At the HISS + one-dimensional multiphonon theory with HSE06 coupling level, a Si self-interstitial (Si(i)) in beta-trisilicon tetranitride (P63/m) (spin-polarized, total moment 1 μB at charge state +3 and 0 μB at charge state +2, not the lowest-energy structure but a metastable one at charge state +2) (remark: the repulsion is overstated; such values missed their lab check badly, and real capture can be far faster) shows a σp(T = 300 K) for direct multiphonon capture of a hole at a defect of charge +2 of 4.3e-24 cm².
According to HISS + one-dimensional multiphonon theory with HSE06 coupling, Ir at an interstitial site (Ir(i)) in gallium mononitride (GaN) (overall spin moment 1 μB when the defect charge is +2, 0 μB when it is +1) (remark: one charge is never the lowest (negative U); other routes probably dominate; depends on where the coupling is taken; such values missed their lab check badly, and real capture can be far faster) has a σp(T = 300 K) for direct multiphonon capture of a hole at a defect of charge +1 of 6e-21 cm².